Computed values

[LAK on r²SCAN geometries] a-In2O3, In atom (neighbours O at 2.11, 2.13, 2.13, 2.20 and 2.27 Å; nearest metal In at 3.19 Å; 2.39 Å from the defect) at an O vacancy (charge +2; the missing O was bonded to 4 In; nearest metals In at 2.2 Å, In at 2.4 Å, In at 2.4 Å, In at 2.7 Å and In at 4.0 Å) (remark: such values missed their lab check, which had only other elements; a learned potential made the glass): ¹¹⁵In NQCC (C_Q) = -214 MHz, EFG asymmetry parameter η = 0.47